DFT results

crystal & space group & case & theory & remark & result & experimental value \\
\hline
monoclinic Hf$_2$Zr$_5$NbN$_8$ & No. 10 & bismuth-for-hafnium substitution, 1 in 4 & PBEsol & - & DOS within ~0.4 eV of E$_F$ 0.321 states/eV per atom & - \\
monoclinic RhCo$_5$Ni & No. 8 & - & SOGGA & - & total magnetic moment per atom 1.37 μ_B/atom & - \\
tetragonal KRh$_2$P$_2$ & No. 139 & (101) facet, 7.4 Å film & vdW-DF3-opt1 & doubtful: it includes the strain energy of another functional's geometry & specific surface energy 1.20 J m⁻² & - \\
monoclinic BeAs$_2$ & No. 14 & - & PET-OMat-S (machine-learned potential) & - & volume per atom 19.7 Å³ per atom & - \\
orthorhombic In$_4$Ga$_3$Sb$_7$ & No. 44 & neutral gallium vacancy defect (site 2 of 3), 28-atom cell & r2SCAN & - & average outward relaxation of the first-neighbor shell around the defect -0.244 Å; maximum displacement of a host atom from its unrelaxed position 0.288 Å & - \\
AlN & - & antimony-for-aluminum substitution, 1 in 36 & r2SCAN+D3(BJ) & - & computed width of the largest electronic gap close to E$_F$ 2.517 eV; computed energy separation between the highest filled and lowest empty states 2.517 eV & undoped AlN (2H, P63mc): band gap 6.2 eV (direct) \\
orthorhombic Ba$_4$SbS$_2$ & No. 63 & - & PBEsol & - & DOS within ~0.4 eV of E$_F$ 0.575 states/eV per atom; VRH shear modulus G 15.59 GPa; VRH Young's modulus 40.34 GPa; polycrystalline Poisson's ratio ν (Hill average) 0.293; longitudinal acoustic velocity (polycrystalline average) 3.352 km s⁻¹; transverse elastic wave velocity in the polycrystal 1.812 km s⁻¹ & - \\
tetragonal Ti$_8$N$_4$O & No. 115 & neutral nitrogen vacancy defect (site 1 of 3), 26-atom cell & PBEsol & - & DOS within ~0.4 eV of E$_F$ 0.634 states/eV per atom & - \\
triclinic Lu$_4$Zr$_3$O$_{12}$ & No. 2 & neutral zirconium vacancy defect (site 1 of 2), 38-atom cell & PBEsol & doubtful: two programs disagree under PBEsol & total spin magnetic moment of the cell 4 μB; maximum atom-resolved spin moment 0.578 μB & - \\
Sr2CoOsO6 & I4/m & - & r2SCAN & - & unit-cell edge length a 5.496 Å; cell length c 8.021 Å; mass per unit volume 7.133 g/cm3; mean distance to the closest neighbouring atom 2.074 Å; shortest interatomic distance d$_{min}$ 1.929 Å & a = 5.548, c = 7.956 Å (double perovskite) \\
Hf3Nb3TiC7 & Cm & neutral Nb-on-Hf antisite (site 3 of 3), 42-atom cell, from the pure elements & SevenNet-l3i5 (machine-learned potential) & - & E$_f$ 0.83 eV & - \\
tetragonal LaYGa$_2$ & No. 123 & mercury-for-gallium substitution, 1 in 16 & r2SCAN & - & DOS within ~0.4 eV of E$_F$ 0.542 states/eV per atom & - \\
ZrSn3S7Se & Pm & - & GLLB-SC & doubtful & hole eff. mass (directional harmonic avg.) 0.546 m₀ & - \\
Cd3ZnSTe3 & R3m & neutral Te interstitial, 32-atom cell & HSE06 & - & maximum displacement of a host atom from its unrelaxed position 1.224 Å & - \\
Rb2AgNbS4 & Fddd & (010) surface, 16.9 Å film & HSE06 & - & ionisation energy 5.45 eV & - \\
Ca3Al3Si2TaO14 & P321 & neutral Ca vacancy, 46-atom cell & AM05 & - & computed width of the largest electronic gap close to E$_F$ 4.301 eV; computed energy separation between the highest filled and lowest empty states 0.000 eV & - \\
monoclinic OsBiSe & No. 14 & (010) facet, 16.0 Å film & OFR2 & - & electron affinity χ 4.28 eV & - \\
orthorhombic BaScAuTe$_3$ & No. 63 & (110) facet, 12.5 Å film & LDA & doubtful: it includes the strain energy of another functional's geometry & specific surface energy 0.58 J m⁻² & - \\
Al5InGa2P2As6 & Cm & - & HSE06 & - & computed band gap E$_g$ 1.91 eV & - \\
Pd3AgZn & C2/m & - & PET-MAD-S 1.6 (machine-learned potential) & - & bulk modulus B$_0$ 135 GPa & - \\
cubic BaSnO3 & Pm-3m & - & HSE06 & - & computed band gap E$_g$ 2.48 eV & band gap 3.1 eV (perovskite) \\
Zr5MnSb3 & P63/mcm & Nb substituting for Zr (8-fold site), 1 in 20 & MACE-MPA-0 (machine-learned potential) & - & ΔE$_{sub}$ 0.77 eV & - \\
monoclinic TiAu$_4$ & No. 12 & germanium-for-gold substitution, 1 in 24 & r2SCAN & - & DOS within ~0.4 eV of E$_F$ 0.602 states/eV per atom & - \\
hexagonal Mg$_3$Y$_3$PdCu$_2$ & No. 189 & (10$\bar{1}$0) facet, 12.8 Å film & r2SCAN & - & specific surface energy 1.23 J m⁻² & - \\
monoclinic Sn$_4$SeTe$_3$ & No. 13 & - & r2SCAN & doubtful: the cell's symmetry or starting geometry may have kept it from a lower structure & computed energy separation between the highest filled and lowest empty states 0.020 eV & - \\
tetragonal CaFe$_4$Al$_8$ & No. 139 & neutral aluminum vacancy defect (10-fold site), 26-atom cell & r2SCAN & - & DOS within ~0.4 eV of E$_F$ 0.485 states/eV per atom; spin polarization around the Fermi energy -31.48 %; total spin magnetic moment of the cell 16.39 μB; maximum atom-resolved spin moment 2.301 μB & - \\
trigonal PdPtSb$_2$ & No. 164 & (10$\bar{1}$0) facet, 10.7 Å film & r2SCAN+SOC & - & electron work function 4.66 eV & - \\
hexagonal SiGe & No. 187 & (0001) facet, 19.3 Å film, hydrogen-capped & HSE06@PBE & - & electron affinity χ 3.46 eV & - \\
MoPt8 & I4/mmm & (100) surface, 8.3 Å film & PBEsol & - & DOS within ~0.2 eV of E$_F$ 1.105 states/eV per atom & - \\
Ca3SnSe4 & P4/mmm & (110) surface, 14.7 Å film & SCAN+rVV10 & - & ionisation energy 3.96 eV & - \\
orthorhombic AuSbTe$_2$ & No. 65 & neutral tellurium-on-antimony antisite defect, 32-atom cell, from the pure elements & r2SCAN & - & E$_f$ 0.01 eV & - \\
Ga3SeS2 & Cm & sheet, 1 layer & rVV10 & - & cleavage energy 0.32 J m⁻² & - \\